Crystal & Space group & System & Method & Result \\
\hline
WPO$_{5}$ & C2/c, No. 15 & S atom occupying an O lattice site (site 1 of 3), 1 in 20 & r2SCAN+D3(BJ)-ATM & density of states within about 0.4 eV of the Fermi energy 0.313 states/eV per atom \\
MgTiCu$_{4}$In$_{2}$ & P4/mmm, No. 123 & Hf atom occupying a Ti lattice site, 1 in 4 & DFT (r2SCAN) & density of states within about 0.4 eV of the Fermi energy 0.325 states/eV per atom \\
PdCuSn$_{4}$ & Fmmm, No. 69 & neutral Cu-on-Sn antisite, 24-atom cell & r2SCAN+D3(BJ)-ATM & density of states within about 0.4 eV of the Fermi energy 0.392 states/eV per atom \\
Nb$_{4}$O$_{5}$ & P4$_{2}$/nmc, No. 137 & N atom occupying an O lattice site (site 1 of 2), 2.5% N & DFT (r2SCAN) & density of states within about 0.4 eV of the Fermi energy 0.305 states/eV per atom \\
TiVWCo$_{9}$ & R3m, No. 160 & - & MS-B86bl & density of states within about 0.4 eV of the Fermi energy 0.796 states/eV per atom \\
IrCo$_{3}$Si$_{2}$ & Pmc2$_{1}$, No. 26 & neutral O at an interstitial site, 24-atom cell & AM05 & density of states within about 0.4 eV of the Fermi energy 0.889 states/eV per atom; spin polarization near the Fermi level -22.59 %; net spin magnetisation per cell 6.496 μ_B; largest atomic spin magnetic moment 0.895 μ_B \\
Ta$_{2}$Si & I4/mcm, No. 140 & Be atom occupying a Si lattice site, 6.25% Be & MVS & density of states within about 0.4 eV of the Fermi energy 0.481 states/eV per atom \\
alpha-Cu3V2O8 & P-1 & - & DFT (PBEsol) & density of states within about 0.4 eV of the Fermi energy 0.319 states/eV per atom; spin polarization near the Fermi level -37.30 %; largest atomic spin magnetic moment 0.505 μ_B \\